First-principles data

* wurtzite GaN (P63mc), S on N's site next to a vacancy of N, charge 0, Cs symmetry, local vibrational mode: the highest of 3, mainly a stretch of Ga-S, in a phonon gap: DFT (r2SCAN) (remark: the structure may be metastable in r2SCAN) share of the mode's kinetic energy (on the defect's S) 0.76, share of the mode's kinetic energy (on a Ga 2.27 Å from the defect's S) 0.17, angle of the motion from the c axis (for the defect's S) 73 degrees
* cubic In2O3, O_i–Si_In center, charge -1, C1 symmetry, local vibrational mode: the 5th highest of 6 found about its light atoms, mostly of atoms other than the defect's Si and O: DFT (r2SCAN) (remark: further local modes may be missing) share of the mode's kinetic energy (on an O 2.48 Å from the defect's O) 0.66, share of the mode's kinetic energy (on a nearby O) 0.15, share of the mode's kinetic energy (on the defect's O) 0.02
* ZnTe (F-43m), Al on Zn's site next to a vacancy of Te, charge +1, Cs symmetry, local vibrational mode: the 4th highest of 4, mostly of atoms other than the defect's Al, in a phonon gap: DFT (r2SCAN) (remark: the structure may be metastable in r2SCAN) share of the mode's kinetic energy (on a Zn 2.60 Å from the defect's Al) 0.40, share of the mode's kinetic energy (on a nearby Te, the higher in share of 2 such) 0.15, share of the mode's kinetic energy (on a nearby Te, the lower in share of 2 such) 0.15
* zinc-blende SiGe (F-43m), B on Ge's site next to interstitial O, an ordered alloy, charge -1, Cs symmetry, local vibrational mode: the 10th highest of 11, in a phonon gap: DFT (r2SCAN) share of the mode's kinetic energy (on a Si 2.11 Å from the defect's B) 0.28, share of the mode's kinetic energy (on a Si 2.10 Å from the defect's B, the higher in share of 2 such) 0.13, share of the mode's kinetic energy (on a Si 2.10 Å from the defect's B, the lower in share of 2 such) 0.12, share of the mode's kinetic energy (on the defect's B) 0.12, share of the mode's kinetic energy (on the defect's O) 0.02
* C (Fd-3m), C_i–Ge_C center, charge -1, Cs symmetry, local vibrational mode: the highest of 5 found about its light atoms, mainly a stretch of C-C: DFT (r2SCAN) (remark: the defect has a further local mode, which wasn't calculated) share of the mode's kinetic energy (on the defect's C) 0.52, share of the mode's kinetic energy (on a C 1.32 Å from the defect's C) 0.42, share of the mode's kinetic energy (on a C 1.38 Å from the defect's C) 0.05, angle of the motion from a ⟨100⟩ direction (for the defect's C) 26 degrees
* 2H-MoS2 (P6_3/mmc), Se_S–N_S center, 2H polytype, at the measured lattice, charge 0, C1 symmetry, local vibrational mode: the 3rd highest of 4: DFT (r2SCAN) share of the mode's kinetic energy (on the defect's N) 0.93, share of the mode's kinetic energy (on a Mo 2.00 Å from the defect's N) 0.02, share of the mode's kinetic energy (on a Mo 2.01 Å from the defect's N) 0.02, angle of the motion from the c axis (for the defect's N) 89 degrees
* wurtzite AlN, H_i–Ca_Al center, charge +1, C1 symmetry, local vibrational mode: the highest of 3, mainly a stretch of N-H: DFT (r2SCAN) share of the mode's kinetic energy (on the defect's H) 0.94, share of the mode's kinetic energy (on an N 1.02 Å from the defect's H) 0.06, angle of the motion from the c axis (for the defect's H) 71 degrees
* 4H-SiC, S_C–P_Si center, 4H polytype, charge +1, Cs symmetry, local vibrational mode: the 2nd highest of 3, mostly of atoms other than the defect's P, in a phonon gap: DFT (r2SCAN) share of the mode's kinetic energy (on a C 1.81 Å from the defect's P) 0.45, share of the mode's kinetic energy (on a C 1.80 Å from the defect's P, the higher in share of 2 such) 0.14, share of the mode's kinetic energy (on a Si 2.48 Å from the defect's P, the higher in share of 2 such) 0.10, share of the mode's kinetic energy (on a C 1.80 Å from the defect's P, the lower in share of 2 such) 0.06, share of the mode's kinetic energy (on a Si 2.48 Å from the defect's P, the lower in share of 2 such) 0.03, share of the mode's kinetic energy (on the defect's P) 0.02
* ZrSiO4 (I4_1/amd), H_i–V_Zr center, charge -1, C1 symmetry, local vibrational mode: the highest of 3, mainly a stretch of O-H: DFT (r2SCAN) share of the mode's kinetic energy (on the defect's H) 0.94, share of the mode's kinetic energy (on an O 0.98 Å from the defect's H) 0.06, angle of the motion from the c axis (for the defect's H) 85 degrees
* 2H-WSe2, Ta_W–N_Se center, 2H polytype, at the measured lattice, charge 0, Cs symmetry, local vibrational mode: the 2nd highest of 4: DFT (r2SCAN) share of the mode's kinetic energy (on the defect's N) 0.94, share of the mode's kinetic energy (on a Ta 2.01 Å from the defect's N) 0.03, angle of the motion from the c axis (for the defect's N) 23 degrees
* hexagonal La2O3 (P-3m1), interstitial O next to interstitial O, charge -2, at a 6-fold site of O, C1 symmetry, local vibrational mode: the highest of 6, mainly a stretch of O-O: DFT (r2SCAN) share of the mode's kinetic energy (on an O 1.46 Å from the defect's O) 0.51, share of the mode's kinetic energy (on the defect's O nearest to O) 0.49, angle of the motion from the c axis (for the defect's O nearest to O) 55 degrees